3C-SiC (F-43m), $\mathrm{Gd_{Si}}$, charge -1, no free-carrier scattering | r²SCAN + T-matrix and Boltzmann transport (remark: this method missed its lab check on dopants that give free carriers; the defect's scattering is probably a little low) | concentration of defects at which the phonon thermal conductivity at 300 K falls by 10% 1.9e+18 cm^-3 | concentration of defects at which the phonon thermal conductivity at 300 K falls by 50% 3.9e+19 cm^-3